DFT results

| formula | case | functional | remark | calculated mean energy of the majority-spin Sn s level in the gap (above the valence band edge) [eV] | calculated bottom of the majority-spin Sn s level in the gap (above the valence band edge) [eV] | calculated top of the majority-spin Sn s level in the gap (above the valence band edge) [eV] | filling of the majority-spin Sn s level in the gap [%] | share on Sn of the majority-spin Sn s level in the gap [%] |
|---|---|---|---|---|---|---|---|---|
| Sn-doped AlN (P63mc, 1.39% of Al sites substituted, 6.7×10²⁰ cm⁻³) | periodic neutral impurities, r2SCAN lattice of the undoped host, spin-orbit coupling neglected | TASK on r2SCAN geometries | not checked against measurements | 3.99 | 3.93 | 4.02 | 100 | 31 |